Formula & System & Functional & Remark & Energy of the heaped or upright form less the flat-lying form [eV] \\
\hline
Sn_6 cluster on low-cristobalite SiO$_2$(101) with 4.9 single silanol groups per square nanometre & no reaction with the surface & rev-vdW-DF2 & the same calculation in r2SCAN+rVV10 missed its lab check; the flat form isn't level & -1.33 \\
molybdenum cluster (n = 4) on a bare alpha-phase Al$_2$O$_3$(0001) substrate & no reaction with the surface & r2SCAN+rVV10 & this method missed its lab check; the flat form isn't level & -0.10 \\
cluster of 2 Ir atoms on the bare GaN(10-10) surface & no reaction with the surface & r2SCAN+rVV10 & this method missed its lab check & 1.99 \\
adsorbed Al cluster of size n = 4 on Rh(111) & no reaction with the surface & RPBE & the same calculation in r2SCAN+rVV10 missed its lab check; a larger cell may hold a lower, longer shape & 1.45 \\
a 4-atom Rh cluster on Ru(0001) & unreacted with the surface & RPBE & the same calculation in r2SCAN+rVV10 missed its lab check; a larger cell may hold a lower, longer shape & 1.24 \\
6-atom Ru cluster on TiN(111) capped by 1 ML O occupying the N sites of the following layer & no reaction with the surface & PBEsol & the same calculation in r2SCAN+rVV10 missed its lab check; an idealized termination & -2.62 \\
copper cluster (n = 6) on a bare TaN(100) substrate in the distorted cubic phase & no reaction with the surface & r2SCAN+rVV10 & this method missed its lab check; the slab's magnetism may be an artefact; a soft, vacancy-free slab, unlike the real crystal; the flat form isn't level & -0.11 \\
adsorbed Ir cluster of size n = 4 on Cu(100) & no reaction with the surface & RPBE & the same calculation in r2SCAN+rVV10 missed its lab check; a larger cell may hold a lower, longer shape & 1.23 \\
a 2-atom Au cluster on Co(0001) & unreacted with the surface & r2SCAN+rVV10 & this method missed its lab check & 1.80 \\
adsorbed Ti cluster of size n = 4 on Ta(110) & no reaction with the surface & r2SCAN+rVV10 & this method missed its lab check; its magnetic state differs between methods & 2.61 \\
adsorbed Cu cluster of size n = 3 on Al(111) & no reaction with the surface & RPBE & the same calculation in r2SCAN+rVV10 missed its lab check & 1.02 \\
5-atom Al cluster on the bare, p(2×2)-reconstructed Si(100) surface with buckled dimers & no reaction with the surface & PBEsol & the same calculation in r2SCAN+rVV10 missed its lab check; the flat form isn't level & 1.72 \\
adsorbed silver cluster of 2 atoms on single-layer WSe$_2$ & no reaction with the surface & rev-vdW-DF2 & the same calculation in r2SCAN+rVV10 missed its lab check & -0.04 \\
Mo_4 on β-Si$_3$N$_4$(10-10) (4.5 NH$_2$ nm⁻² and 4.5 NH nm⁻²) & no reaction with the surface & PBEsol & the same calculation in r2SCAN+rVV10 missed its lab check; may include a change of the surface itself; rests on an intact structure that is metastable against reacting with the surface & -0.53 \\
adsorbed Sn cluster of size n = 4 on Ti(0001) & no reaction with the surface & PBEsol & the same calculation in r2SCAN+rVV10 missed its lab check; the program warned about an electronic state; the slab's magnetism may be an artefact & 0.76 \\
adsorbed Pt cluster of size n = 6 on Ir(111) & no reaction with the surface & RPBE & the same calculation in r2SCAN+rVV10 missed its lab check; a larger cell may hold a lower, longer shape & 0.95 \\